Simulation summary

We ran r2SCAN+rVV10 on tetragonal silver indium selenide (101) on top of chalcopyrite silver gallium telluride (101), coincidence cell 2 and found that its interfacial work of separation is 0.88 J/m², its minimum atom–atom separation across the interface is 2.43 Å and its interfacial dipole step Δ_dip is 0.10 eV.
When orthorhombic SrCaSi(100) on top of cubic boron phosphide (110) is calculated with r2SCAN+rVV10, the interfacial work of separation is 0.99 J/m², the closest atomic contact across the interface is 2.89 Å and the interface dipole (ID) is -2.63 eV.
When Pnna GeAsSe(001) on I-42m Cu2ZnGeS4(001) is calculated with r2SCAN+rVV10, the interfacial work of separation is 0.54 J/m², the closest atomic contact across the interface is 2.48 Å and the interface dipole (ID) is -0.42 eV.
We ran r2SCAN+rVV10 on Fm-3m TaN(100) on P4/nmm HfSiS(001) and found that its interfacial work of separation is 1.25 J/m², its closest atomic contact across the interface is 2.65 Å and its work function of TaN minus that of HfSiS is -1.56 eV.
We ran r2SCAN+rVV10 on orthorhombic calcium bromide (010) on top of cubic ScPdSb(110) and found that its interfacial work of separation is 0.94 J/m², its closest atomic contact across the interface is 2.87 Å and its interface dipole (ID) is -0.03 eV.
When fcc aluminum(100) on top of cubic calcium(100) is calculated with r2SCAN+rVV10, the interfacial work of separation is 1.70 J/m², the closest atomic contact across the interface is 3.26 Å and the work function of Al minus that of Ca is 1.41 eV.
We ran r2SCAN+rVV10 on hexagonal hafnium diboride (0001) on top of Heusler Co₂FeSi(111) and found that its interfacial work of separation is 4.81 J/m², its closest atomic contact across the interface is 2.34 Å and its work function of HfB₂ minus that of Co₂FeSi is 0.26 eV.
We ran r2SCAN+rVV10 on orthorhombic AlInN₂(100) [wurtzite (11-20)] on top of trigonal silicon nitride (101̄0) and found that its interfacial work of separation is 3.30 J/m², its closest atomic contact across the interface is 1.65 Å and its interface dipole (ID) is -0.48 eV.
When nickel(111)/Pt-terminated delafossite-structured PtCoO₂(0001) is calculated with r2SCAN+rVV10, the interfacial work of separation is 5.49 J/m², the adhesion work (no more than twice the surface energy of the metal) is 4.94 J/m², the θ_c is 0 deg and the interface spacing is 2.18 Å.
We ran r2SCAN+rVV10 on rhombohedral Sr₃P₂O₈(011̄2) on top of monoclinic hafnium trisulfide (001) and found that its interfacial work of separation is 0.37 J/m², its closest atomic contact across the interface is 3.07 Å and its interface dipole (ID) is -0.16 eV.
We ran r2SCAN+rVV10 on hexagonal BaAg₅(112̄1) on top of cubic LuMg(100) and found that its interfacial work of separation is 2.10 J/m², its closest atomic contact across the interface is 2.76 Å and its work function of BaAg₅ minus that of LuMg is 0.08 eV.
When monoclinic zirconium tritelluride (001) on top of orthorhombic potassium peroxide (110) is calculated with r2SCAN+rVV10 (remark: this method failed a lab check: work of separation), the interfacial work of separation is 0.42 J/m².
When orthorhombic Pd₃S(001) on top of tetragonal Ba₂OTe(001) is calculated with r2SCAN+rVV10 (remark: this method failed a lab check: work of separation), the interfacial work of separation is 1.07 J/m².
When I-43m Pd16S7(110) on Fm-3m Ag(111) is calculated with r2SCAN+rVV10, the interfacial work of separation is 2.20 J/m², the closest atomic contact across the interface is 2.54 Å and the work function of Pd₁₆S₇ minus that of Ag is 0.45 eV.
When cubic lanthanum antimonide (100) on top of tetragonal manganese(II) fluoride (110) is calculated with r2SCAN+rVV10 (remark: this method failed a lab check: work of separation), the interfacial work of separation is 0.82 J/m².
We ran r2SCAN+rVV10 on CuPd(110)/baryte-structured barium sulfate (001) (remark: this method failed a lab check: a work of adhesion's change between two substrates) and found that its interfacial work of separation is 0.58 J/m², its adhesion work (no more than twice the surface energy of the metal) is 0.58 J/m² and its θ_c is 135 deg.
We ran r2SCAN+rVV10 on cubic rubidium sulfide (110) on top of orthorhombic Sr₃P₄(010) and found that its interfacial work of separation is 0.55 J/m², its closest atomic contact across the interface is 2.90 Å and its interface dipole (ID) is -0.93 eV.
When cubic Mo₃Ga(110) on top of rhombohedral rhodium trifluoride (101̄4) is calculated with r2SCAN+rVV10 (remark: this method failed a lab check: work of separation), the interfacial work of separation is 3.90 J/m².
We ran r2SCAN+rVV10 on P21/m TaSe3(001) on Fm-3m Ag(110) and found that its interfacial work of separation is 1.08 J/m², its closest atomic contact across the interface is 2.57 Å and its work function of TaSe₃ minus that of Ag is 1.47 eV.
We ran r2SCAN+rVV10 on chromium(110)/scheelite-structured barium tungstate (101) (remark: this method failed a lab check: a work of adhesion's change between two substrates) and found that its interfacial work of separation is 0.74 J/m², its adhesion work (no more than twice the surface energy of the metal) is 0.74 J/m² and its θ_c is 140 deg.
When trigonal aluminum phosphate (0001) on top of α-SeO₂(100) is calculated with r2SCAN+rVV10, the interfacial work of separation is 0.55 J/m², the closest atomic contact across the interface is 1.80 Å and the interface dipole (ID) is 1.46 eV.
We ran r2SCAN+rVV10 on orthorhombic copper monotelluride (001) on top of monoclinic zinc pyrovanadate (110) (remark: this method failed a lab check: work of separation) and found that its interfacial work of separation is 0.27 J/m².
We ran r2SCAN+rVV10 on P-1 In4Sn3O12(001) on P63/mmc InSe(0001) and found that its interfacial work of separation is 0.32 J/m², its closest atomic contact across the interface is 2.88 Å and its interface dipole (ID) is 0.49 eV.
We ran r2SCAN+rVV10 on P-3m1 HfTe2(0001) on Cmcm TiSi2(021) and found that its interfacial work of separation is 0.37 J/m², its closest atomic contact across the interface is 2.93 Å and its work function of HfTe₂ minus that of TiSi₂ is -0.07 eV.